{"compound": "OH-terminated amorphous HfO2 (6.7 OH nm⁻²)", "system": "reaction [C3H4F3S]* + Hf(NMe2)4 → NMe2* + [C3H4F3S]Hf(NMe2)3 (Hf(NMe2)4 = tetrakis(dimethylamido)hafnium) at a full inhibitor layer of CF3C2H4SH (bound by CF3C2H4SH + OH* → C3H4SF3* + H2O; 3.3 per nm²), in-plane cell area 1.19 nm²", "method": "HSE06-D3(BJ)//r²SCAN+rVV10", "remark": "not checked against measurements; from a constrained structure, not a true saddle; one patch of a glass that a learned potential made", "apparent activation energy relative to the separated reactants [eV]": 0.99, "barrier height measured from the adsorbed state [eV]": 1.80}
{"compound": "bare W(110)", "system": "reaction [C4H9S]* + MoO2Cl2 → Cl* + [C4H9S]MoO2Cl at a full inhibitor layer of butanethiol (bound by BuSH → C4H9S* + ½ H2; 6.1 per nm²), less one molecule per cell,, 1.48 nm² cell", "method": "rev-vdW-DF2//r²SCAN+rVV10", "remark": "not checked against measurements; the reference layer relaxed to a lower form; the top may be a constrained point on the way into the layer", "apparent activation energy relative to the separated reactants [eV]": -0.13}